First-principles data

crystal & space group & case & theory & remark & result \\
\hline
SnPtS2Se2 & C2/m & uniaxial strain ε = -1.6% along [001] & rVV10 & - & calculated smallest direct gap 0.940 eV \\
BaHfSe3 & P-1 & - & AM05 & doubtful: the gap is so narrow that the bands may be inverted & effective mass of electrons 0.22 m0 \\